Computed values

compound & symmetry & case & theory & remark & principal ¹³C hyperfine coupling constant of smallest magnitude [MHz] & middle principal component of the carbon-13 HFC tensor (ordered by magnitude) [MHz] & ¹³C hyperfine principal value A_zz (largest in magnitude) [MHz] & core-polarization contribution to the ¹³C isotropic hyperfine coupling constant [MHz] \\
\hline
diamond (C) & - & complex of a substitutional arsenic impurity and the carbon self-interstitial, charge +2, spin 1/2, about Cs symmetry, nucleus: C with 3 C at 1.40 to 1.49 Å and 1 As at 1.82 Å, 2.15 Å from the atom with the most spin & HSE06 & - & 65.6 & 68.5 & 100 & -11.2 \\
4H-SiC & P6_3mc, #186 & rhodium-for-silicon substitution, 4H polytype, charge -1, spin 1, on the hexagonal site of Si, about Cs symmetry, nucleus: C with 4 Si at 1.87 to 1.89 Å, 4.77 Å from the atom with the most spin, mean of 4 alike & HSE06 & the ground state is unsure & 6.26 & 6.28 & 8.81 & -0.66 \\